crystal  space group  case  functional  remark  result  expt.
rock-salt titanium mononitride  -  -  DFT (PBE)  -  mean density of states in a window of roughly ±0.2 eV centred on E<sub>F</sub> 0.427 states/eV per atom; mean magnitude of the group velocity on the Fermi surface 7.004 10⁵ m/s  -
L10 NiFe  P4/mmm  started as P4/mmm  DFT-LDA  -  mean density of states in a window of roughly ±0.2 eV centred on E<sub>F</sub> 0.614 states/eV per atom; mean magnitude of the group velocity on the Fermi surface 4.802 10⁵ m/s; degree of spin polarisation around E<sub>F</sub> -43.05 %; largest atomic spin magnetic moment 2.667 μ_B  Fe0.5Ni0.5 (alloy, Fm-3m): ordered moment 2.6 μB (for Fe, neutron diffraction and magnetometry)
orthorhombic NbHfSiGe  No. 47  under 10 GPa  DFT (PBEsol)  -  mean density of states in a window of roughly ±0.2 eV centred on E<sub>F</sub> 0.392 states/eV per atom  -
NbS2  -  sheet  GFN1-xTB (tight binding)  -  mean density of states in a window of roughly ±0.2 eV centred on E<sub>F</sub> 1.478 states/eV per atom; average two-dimensional elastic modulus E<sub>2D</sub> 49.09 N/m  -
body-centered cubic tantalum metal  -  -  DFT (PBE)  -  mean density of states in a window of roughly ±0.2 eV centred on E<sub>F</sub> 1.354 states/eV per atom; mean magnitude of the group velocity on the Fermi surface 5.846 10⁵ m/s  -
CuSnO<sub>2</sub>  -  two-dimensional (2D) nanosheet, isotropic in-plane strain of -1.5%  PW91  doubtful  mean density of states in a window of roughly ±0.2 eV centred on E<sub>F</sub> 0.224 states/eV per atom  -
L10 NiCu  -  -  DFT-LDA  doubtful  mean density of states in a window of roughly ±0.2 eV centred on E<sub>F</sub> 1.238 states/eV per atom  -
rhombohedral HfZr<sub>3</sub>N<sub>4</sub>  No. 166  -0.75% axial strain in the [0001] direction  DFT (PBEsol)  -  mean density of states in a window of roughly ±0.2 eV centred on E<sub>F</sub> 0.298 states/eV per atom; axial stress under uniaxial loading (tensile positive) -2.558 GPa  -
tetragonal WRu  No. 123  -  DFT (PBE)  -  mean density of states in a window of roughly ±0.2 eV centred on E<sub>F</sub> 1.003 states/eV per atom; mean magnitude of the group velocity on the Fermi surface 5.889 10⁵ m/s  -
hexagonal Ir<sub>2</sub>GaAs  No. 187  -  DFT (PBE)  -  mean density of states in a window of roughly ±0.2 eV centred on E<sub>F</sub> 0.382 states/eV per atom; mean magnitude of the group velocity on the Fermi surface 7.458 10⁵ m/s  -
orthorhombic nickel germanide  No. 62  under biaxial strain of +2% in the (001) plane  DFT (PBEsol)  -  mean density of states in a window of roughly ±0.2 eV centred on E<sub>F</sub> 0.283 states/eV per atom; elastic strain energy 6.451 meV atom⁻¹; average in-plane stress (σ<sub>xx</sub> + σ<sub>yy</sub>)/2 (tensile > 0) 4.071 GPa  -
Ti  Im-3m  -  DFT (PBE)  -  mean density of states in a window of roughly ±0.2 eV centred on E<sub>F</sub> 2.317 states/eV per atom; mean magnitude of the group velocity on the Fermi surface 2.960 10⁵ m/s  -
hexagonal MoReSe<sub>4</sub>  No. 187  -  DFT-LDA  -  mean density of states in a window of roughly ±0.2 eV centred on E<sub>F</sub> 0.556 states/eV per atom  -
hexagonal TiHfSe<sub>4</sub>  No. 187  -  r2SCAN meta-GGA  doubtful  mean density of states in a window of roughly ±0.2 eV centred on E<sub>F</sub> 0.170 states/eV per atom  -
tetragonal LaFeSi  No. 129  -3% axial strain in the [001] direction  r2SCAN meta-GGA  -  mean density of states in a window of roughly ±0.2 eV centred on E<sub>F</sub> 0.894 states/eV per atom; elastic strain energy 2.538 meV atom⁻¹; axial stress under uniaxial loading (tensile positive) -1.351 GPa  -
rhombohedral CdGePSb  No. 160  -  DFT (PBE)  -  mean density of states in a window of roughly ±0.2 eV centred on E<sub>F</sub> 0.520 states/eV per atom; mean magnitude of the group velocity on the Fermi surface 3.581 10⁵ m/s  -